Calculated properties

Q: What does r2SCAN+rVV10 give for ZrO2 (Pca2₁) doped with Si at 6.25% of the cation sublattice ((001) thin film under -3% biaxial strain, one quasirandom Zr30Si2O64 supercell)?
A: The Born effective charge Z* of Si (average) is 4.07 e, the Born effective charge Z* of Zr (average) is 5.36 e and the Born effective charge Z* of O (average) is -2.64 e.